## Mg4Y5Zn (space group P4/mmm), Ca substituting for Y (site 2 of 3), 5% Ca
DFT-r2SCAN results
lattice constant a: 3.741 Å
lattice constant c: 19.15 Å
mean distance from the doped site to its 14 nearest neighbours: 3.544 Å
change in volume per atom: 0.474 %

## MnNiF6 (space group R-3)
DFT-PBEsol results
calculated band gap: 0.9 eV

## Ti2Rh2CoCuAl2 (space group P-4m2), Ni substituting for Co, 1 in 4
DFT-PBEsol results
density of states within about 0.4 eV of the Fermi level: 0.685 states/eV per atom
largest spin moment on one atom: 0.990 μB

## KRb3Cu2Au2Cl4Br8 (space group P-4m2)
DFT-HSE06 results
volume: 32 Å³ per atom

## AgInSe2 (space group Pna21), (100) surface, 14.6 Å film
HISS results
calculated smallest direct gap: 1.808 eV
measured: bulk AgInSe2 (chalcopyrite, I-42d): band gap = 1.24 eV (direct)

## Ta5Ti3C8 (space group C222), W substituting for Ti (site 2 of 2), 1 in 6
DFT-r2SCAN results
substitution energy: 2.6 eV

## Al<sub>2</sub>GaIn<sub>2</sub>As<sub>5</sub> (space group C2), (100) face, 9.2 Å film
DFT-PBEsol results
calculated band gap: 0.7 eV

## ZnNi<sub>6</sub>Hf (space group P-6m2)
DFT-PBEsol results
density of states within about 0.4 eV of the Fermi level: 1.079 states/eV per atom
spin polarisation near the Fermi level: -7.06 %
shear modulus (Hill average): 63.13 GPa
Young's modulus (Hill average): 170.9 GPa
elastic constant C11: 276.2 GPa
elastic constant C12: 164.2 GPa

## Hf<sub>5</sub>S<sub>5</sub>Se<sub>3</sub>Te<sub>2</sub> (space group Cm)
DFT (LDA) results
remark: doubtful: it includes the strain energy of another functional's geometry
formation energy: -1.5 eV per atom

## Sn<sub>3</sub>Mg<sub>4</sub> (space group Immm), (001) face, 11.3 Å film
DFT-r2SCAN results
mean distance to the nearest neighbour: 3.098 Å
distance between the film's outermost nuclei: 9.536 Å
shortest distance between two atoms: 3.057 Å

## Hf5ScAu8 (space group Amm2)
r²SCAN+SOC results
remark: doubtful: it includes the strain energy of another functional's geometry
energy of mixing from Sc3Au4 and Hf3Au4 in the I4/mmm structure: 29.78 meV/atom

## Cd<sub>3</sub>PbSe<sub>4</sub> (space group Cm)
PET-MAD-S 1.6 (machine-learned potential) results
shear modulus (Hill average): 10.86 GPa
Young's modulus (Hill average): 29.12 GPa
highest zone-centre vibration of the computed cell: 192.6 cm⁻¹
Poisson's ratio (Hill average): 0.341
longitudinal speed of sound in a polycrystal: 2.721 km/s
transverse speed of sound in a polycrystal: 1.336 km/s

## CaZnIn (space group P31m), Ag substituting for Zn, 1 in 9
r²SCAN+rVV10 results
density of states within about 0.4 eV of the Fermi level: 0.551 states/eV per atom

## Ag<sub>4</sub>Pt<sub>7</sub> (space group C2/m), (001) face, 20.1 Å film
DFT-PBEsol results
work function: 5.6 eV

## AlSiTe (space group R-3m), 2D sheet, 1 layer
r²SCAN+rVV10 results
mean distance to the nearest neighbour: 2.498 Å
height between the outermost atoms: 8.182 Å
lattice constant a: 3.994 Å

## MnFe2Ni3 (space group P4/nmm), (100) surface, 3.5 Å film
DFT (LDA) results
density of states within about 0.2 eV of the Fermi level: 1.072 states/eV per atom
largest spin moment on one atom: 3.937 μB